DFT results

compound	symmetry	method	atomic volume [Å³/atom]
Fe6GeSb3	R3m	r2SCAN meta-GGA	16.2